First-principles data

ZrSn₃O₈ (No. 121) by HSE06 hybrid DFT (remark: doubtful: it includes the strain energy of another functional's geometry) -> formation energy referenced to the P42/nmc phases of ZrO₂ and SnO₂ -7.724 meV/atom
ZrSnO4 (I41/a) by SevenNet-0 (machine-learned potential) (remark: doubtful: the cell and its end members may not have kept one structure) -> formation energy referenced to the P42/nmc phases of ZrO₂ and SnO₂ -21.31 meV/atom